Calculated properties

According to PBEsol+DMFT, a neutral Pt vacancy (next to 10 Fe and 2 Mn) in MnFe8Pt3 (Cmmm) (24-atom cell) (remark: not the ground state) has a largest lasting moment of a d shell in the paramagnet of 3.430 μB and a largest instantaneous moment of a d shell of 3.631 μB. According to PBEsol+DMFT, a neutral vacancy on the manganese sublattice in InMnHfS3 (Cmcm, #63) (36-atom cell) (remark: not the ground state) has a largest lasting moment of a d shell in the paramagnet of 3.999 μB and a largest instantaneous moment of a d shell of 4.090 μB. According to PBEsol+DMFT, the (11-20) surface of FeCoPtNi (R3m) (3.9 Å film) has a largest lasting moment of a d shell in the paramagnet of 2.795 μB and a largest instantaneous moment of a d shell of 2.946 μB. According to PBEsol+DMFT, the (110) surface of Co8Si (I4/mmm) (10.4 Å film) has a largest lasting moment of a d shell in the paramagnet of 1.377 μB, a largest instantaneous moment of a d shell of 1.775 μB and a mass enhancement of the quasiparticles of 3.337.